Simulation summary

[HSE06 hybrid DFT] N on the O site near the a-SiO₂/a-InGaZnO₄ heterointerface (interface model 2), at a depth of 3.5 Å in amorphous InGaZnO₄ from interface 2 (remark: one site in one model; shallow levels aren't counted; includes a wider rearrangement of the stack; a more oxidized form may be more stable; a charge that is stable in HSE06 wasn't tried in r2SCAN; its depth differs with its charge): stable charge state q at EF = EV (amorphous InGaZnO₄) = 5 e, defect charge state with the Fermi level at the conduction band edge of amorphous InGaZnO₄ = -1 e
[r2SCAN meta-GGA] N substituting for O near the a-Al₂O₃/a-InGaZnO₄ interface, within a-Al₂O₃, 1.4 Å beyond interface 2, first shell of 3 Al (remark: one site in one model; shallow levels aren't counted; a charge that is stable in HSE06 wasn't tried in r2SCAN): stable charge state q at EF = EV (amorphous InGaZnO₄) = 0.00 e, defect charge state with the Fermi level at the conduction band edge of amorphous InGaZnO₄ = -1 e